Calculated properties

1. AuBi₂PdSn₆ (001) in P2, film thickness 11.7 Å: DFT-PBEsol E_surf 0.43 J m⁻²
2. rhombohedral chromium(III) chloride, 2D sheet, 1 layer thick: DFT (LDA) cleaving energy 0.18 J m⁻²
3. indium antimonide-I (110), film thickness 4.7 Å: PBE+D3(BJ) (remark: doubtful: it includes the strain energy of another functional's geometry) E_surf 0.46 J m⁻²
4. GeSnTe₂ (010) in Cm, film thickness 6.5 Å: DFT-PBEsol mean NN distance 2.752 Å, extent of the slab's atomic coordinates along the surface normal 4.278 Å, shortest nearest-neighbor distance 2.566 Å